With GLLB-SC, we obtain for Hf2N2Se (Immm) an orientationally averaged effective hole mass (harmonic average) of 0.342 m0.
Calculations on S2SeY2 (Immm) with GGA-PBEsol (remark: doubtful) yield an orientationally averaged effective hole mass (harmonic average) of 0.636 m0.